Computed values

ordered WS₀.₇₅Se₁.₂₅ (P3m1, No. 156) was studied in PBE, where its theoretical energy gap equals 0.70 eV.
Y₂Pd₂BiSb (R3m, No. 160) was studied in PET-OMat-S (machine-learned potential), where its bulk elastic modulus equals 82 GPa.
Within r²SCAN+rVV10, Mn₂CuAl (Pmmm, No. 47) is found to have a net magnetic moment μ of 1.61 Bohr magnetons per atom.
Bi₂Te₃ (R3̄m, No. 166) (+1% biaxial strain in the (0001) plane) was studied in r²SCAN+rVV10, where its strain energy equals 1.392 meV atom⁻¹ and its average in-plane normal stress (+ tensile, − compressive) equals 0.645 GPa.